Calculations on the Pb3S2Se(001) surface (space group Immm) (d_slab = 12.7 Å) with r²SCAN yield a computed energy band gap of 1.36 eV.